Calculated properties

formula; symmetry; method; result
triclinic C₁₈H₆Br₂Cl₆N; P1̄; r2SCAN+rVV10; "electron occupation of the 4p subshell per bromine atom 5.0; VBM-referenced center of mass of the occupied Br 4p partial DOS -2.88 eV; electron occupation of the 3p subshell per chlorine atom 5.0; VBM-referenced center of mass of the occupied Cl 3p partial DOS -3.77 eV"
tetragonal Zr₂Pd₃Zn; P4mm; r2SCAN meta-GGA; "ε′(633 nm) 9.2; absorptive part ε_2 of the complex permittivity for 633 nm light 17"